Calculated properties

Formula & Symmetry & Method & Result \\
\hline
intermetallic La12MgIn3 & P4/mmm & DFT-r2SCAN & worst-axis ρ0λ 25.3 ×10⁻¹⁶ Ω m²; charge-current spin polarization Pj -2 % \\
yttrium nickel silicide (Y2Ni5Si4) & Fmmm & DFT-r2SCAN & worst-axis ρ0λ 15.3 ×10⁻¹⁶ Ω m² \\
nickel manganese sulfide (NiMnS4) & Imma & DFT-r2SCAN & worst-axis ρ0λ 262 ×10⁻¹⁶ Ω m² \\
intermetallic Nb2MnCo3 & R-3m & DFT-r2SCAN & worst-axis ρ0λ 24.1 ×10⁻¹⁶ Ω m² \\
intermetallic ZrTi & Pmma & DFT-r2SCAN & worst-axis ρ0λ 13.8 ×10⁻¹⁶ Ω m² \\
intermetallic Cr2CoNi3 & P2/c & DFT-r2SCAN & worst-axis ρ0λ 24.2 ×10⁻¹⁶ Ω m² \\
Ba3Ru(CN)3 & P63/m & DFT-r2SCAN & worst-axis ρ0λ 378 ×10⁻¹⁶ Ω m² \\
intermetallic Y6Pd5Ga & Cmmm & DFT-r2SCAN & worst-axis ρ0λ 17.3 ×10⁻¹⁶ Ω m² \\